compound  space group  method  bulk elastic modulus [GPa]  experiment
InPtTh  P6̄2m, #189  r2SCAN  123  -
YSi  I4₁/amd, #141  r2SCAN+rVV10  92  -
ZnLiAsS₄  I4̄, #82  r2SCAN+rVV10  33  -
MnP-type RhGe  -  r2SCAN  167  -
SrO  P3̄m1, #164  r2SCAN  93  SrO (rocksalt, Fm-3m): bulk modulus 88 GPa (adiabatic)
CaPd2As2  Pccn  r2SCAN  97  -
Re₂MgN₄  Pnnm, #58  r2SCAN  215  -
Li3SbTe3  P213  r2SCAN+D4  16  -
GaCoS₃  R3m, #160  r2SCAN+rVV10  55  -
TaCa₂SbO₇  C2/m, #12  r2SCAN  165  -
Mn₄NiO₅  I4/m, #87  r2SCAN+U  169  -
Fe6Sb6O17  P-4  r2SCAN+U  64  -
SmI₃  Cmcm, #63  r2SCAN+rVV10  21  -
B7N5  C2/m  r2SCAN  98  -
AlGaNi₈  Amm2, #38  r2SCAN  204  -
AlInLi₂TeSe₃  Pc, #7  r2SCAN+rVV10  36  -
BiSnSbTe  R3m, #160  r2SCAN+rVV10  36  -
SnHg₂SiP₄  I4̄, #82  r2SCAN  74  -
SnNi₃  P6₃/mmc, #194  r2SCAN  187  -
InAlP2  F-43m  r2SCAN+rVV10  80  -
Sc2GaTe  P21/m  r2SCAN  74  -
Mg₂FeRuP₄O₁₄  P1̄, #2  r2SCAN+rVV10  127  -
NiZnNa₂O₄  P4₁22, #91  r2SCAN  135  -
Nb₅C₂  C2/c, #15  r2SCAN  221  -
Na2Ta3Ru8In2Sn5  P4/mmm  r2SCAN+rVV10  117  -
NaOH  P2₁/c, #14  r2SCAN+rVV10  42  -
Ca5Ga6O14  Cmc21  r2SCAN  106  -
Co2Zn11  I-43m  r2SCAN  115  -
K2Na4(O2)3  Pbca  r2SCAN+rVV10  49  -
Ta₈As₃Se  P4mm, #99  r2SCAN+rVV10  109  -
AlPt₄Mn₃  I4/mmm, #139  r2SCAN  186  -
GaZn₈Ge₇N₁₆  P1, #1  r2SCAN  183  -